Computed values

crystal & space group & system & theory & remark & result \\
\hline
tetragonal TiRb₂Br₂Cl₄ & I4/mmm, no. 139 & - & vdW-DF & - & volume 32.0 Å³/atom \\
Y2HfIr3 & P4/mmm & Pt substituting for Ir (12-fold site), 1 in 27 & DFT-PBEsol & doubtful & density of states within about 0.4 eV of the Fermi level 0.472 states/eV per atom \\
trigonal In₃SeF₇ & P3m1, no. 156 & 2D slab, 2 layers & DFT (LDA) & - & cleavage energy 0.11 J/m2 \\
rhombohedral PdIr₂Y₄ & R3̄m, no. 166 & - & optB88-vdW & - & density of states within about 0.2 eV of the Fermi level 0.513 states/eV per atom \\
orthorhombic Pd₂Ta & Immm, no. 71 & (100) facet, 5.7 Å film & r²SCAN+SOC & - & theoretical band gap 0.00 eV \\
cubic chromium & Pm3̄n, no. 223 & Mg on a lattice site (MgCr) (12-fold site), 12.5% Mg & DFT-PBEsol & - & density of states within about 0.4 eV of the Fermi level 0.862 states/eV per atom \\
orthorhombic VNbO₅ & Pnma, no. 62 & Hf substituting for vanadium (Hf_V), 1 in 4 & DFT-HSE06 & doubtful: the moment doesn't fit the electron count, so bands are partly filled on this k-mesh & theoretical widest gap near the Fermi level 2.515 eV; theoretical gap between filled and empty levels 0.000 eV; net spin moment of the cell 0.500 μB; largest spin moment on one atom 0.218 μB \\
rhombohedral Zn₂Cd₂KAs₃ & R3̄m, no. 166 & (112̄0) facet, 4.2 Å film & DFT-PBEsol & - & ionization potential 4.36 eV \\